First-principles data

Mg4HfN4 in P-43m was studied in PET-OMAD-S (machine-learned potential), where its lowest q = 0 optical phonon frequency ν_opt (minus sign if imaginary) equals 196.1 cm-1.
TaCo2Al in P4/mmm was studied in SevenNet-l3i5 (machine-learned potential) (remark: doubtful: it relaxed to a cell whose proportions differ from the given one's by over 8%), where its lowest q = 0 optical phonon frequency ν_opt (minus sign if imaginary) equals 114.5 cm-1.
Hg3SSeTe in P3m1 was studied in SevenNet-0 (machine-learned potential), where its lowest q = 0 optical phonon frequency ν_opt (minus sign if imaginary) equals 16.58 cm-1.
Within optB88-vdW, cubic ZrN (+0.75% axial strain in the [001] direction) is found to have a lowest q = 0 optical phonon frequency ν_opt (minus sign if imaginary) of 458.2 cm-1.
SrAsFeReO6 in R3 was studied in PET-OMat-S (machine-learned potential), where its lowest q = 0 optical phonon frequency ν_opt (minus sign if imaginary) equals 62.29 cm-1.
Ta2SiGe in Pmmm was studied in GGA-PBEsol, where its lowest q = 0 optical phonon frequency ν_opt (minus sign if imaginary) equals -88.90 cm-1.
Within GGA-PBE, Zn2SSe in P-4m2 (-1.2% axial strain in the [001] direction) is found to have a lowest q = 0 optical phonon frequency ν_opt (minus sign if imaginary) of 80.30 cm-1, an average ε∞ of 6.606 and a long-wavelength refractive index n∞ averaged over polarisation directions of 2.570.
Mg4Se3S in Pm-3m was studied in GGA-PBE, where its lowest q = 0 optical phonon frequency ν_opt (minus sign if imaginary) equals 81.41 cm-1, its average ε∞ equals 6.247, its long-wavelength refractive index n∞ averaged over polarisation directions equals 2.499 and its extraordinary minus ordinary refractive index equals 0.000.